At the r2SCAN meta-GGA level, the Σ35 (513)[11-2] symmetric tilt grain boundary in CsCl-type NiAl (remark: not checked against measurements; the cut leaves faces that lie above the crystal's plain ones) shows an interfacial work of separation of 3.22 J m⁻².